Calculated properties

| Crystal | System | Method | Remark | Result |
|---|---|---|---|---|
| bare Cu(111) | ordered monolayer of the phosphonic acid C8H19O3P (R-PO(OH)2 → RPO3H* + ½ H2, R = octyl) | r²SCAN+rVV10 on rev-vdW-DF2 geometries | not checked against measurements; a small difference, which magnifies errors | reaction energy per additional molecule as coverage goes from 3.64 to 4.55 nm⁻² (negative if favourable) -2.0 eV; reaction energy per additional molecule as coverage goes from 4.55 to 5.21 nm⁻² (negative if favourable) -2.2 eV |
| bare (001)-oriented monoclinic HfO₂ surface | ordered monolayer of the thiol C11H24S (R-SH → RS* + H*, R = undecyl, H* on a surface anion) | BEEF-vdW on rev-vdW-DF2 geometries | not checked against measurements; a small difference, which magnifies errors; at one density or more, includes a rearrangement of the surface | reaction energy per additional molecule as coverage goes from 2.53 to 3.79 nm⁻² (negative if favourable) -1.3 eV |